Calculated properties

H4 Mg1 N12 P6 (No. 64) / r2SCAN meta-GGA / lattice vibrational free energy at 50 K: 150 meV per atom / lattice vibrational free energy at 100 K: 149 meV per atom / lattice vibrational free energy at 200 K: 146 meV per atom / lattice vibrational free energy at 298 K: 138 meV per atom / lattice vibrational free energy at 600 K: 92 meV per atom / lattice vibrational free energy at 1000 K: -15 meV per atom
Au1 Si1 Y1 (No. 194), Au 4f7/2 / HSE06 hybrid DFT / electron binding energy with the Fermi level taken as zero: 84.22 eV
Hf3 Te2 (No. 139) / r2SCAN+rVV10 / mean onsite force constant of the hafnium atoms: 162 N/m / mean onsite force constant of the tellurium atoms: 125 N/m
GeS2 (germanium disulphide) (No. 137), electron transport / HSE06 + spin-orbit coupling / peak relaxation-time-normalized power factor at 300 K: 20 ×10¹⁰ W/(m K² s) / peak relaxation-time-normalized power factor at 600 K: 58 ×10¹⁰ W/(m K² s) / peak relaxation-time-normalized power factor at 900 K: 99 ×10¹⁰ W/(m K² s)
Mo1 Se16 W7 (No. 187) / r2SCAN meta-GGA / directionally averaged high-frequency permittivity: 11.90 / average static dielectric constant: 12.0 / mean polar optical phonon energy: 33 meV / mean energy of the phonon modes ⟨Eph⟩: 24 meV
C4 Ca1 Mn3 O12 (No. 155) / r2SCAN+U / linear strain along a (%) per 1% increase in volume: 0.19 / % change in c per 1% change in cell volume: 0.61
MgNiF6 (R-3), electrons / r2SCAN+U + spin-orbit coupling (remark: The electrons are so heavy that they may hop rather than move in bands, which the calculation assumes) / thermopower S with 1e+18 carriers/cm³ at 900 K: -895 μV/K / thermopower S with 1e+19 carriers/cm³ at 900 K: -696 μV/K / thermopower S with 1e+20 carriers/cm³ at 900 K: -498 μV/K / thermopower S with 1e+21 carriers/cm³ at 900 K: -298 μV/K
Al4 Pt13 Y6 (No. 229) / r2SCAN meta-GGA / mean onsite force constant of the yttrium atoms: 107 N/m / mean onsite force constant of the platinum atoms: 159 N/m / mean onsite force constant of the aluminum atoms: 140 N/m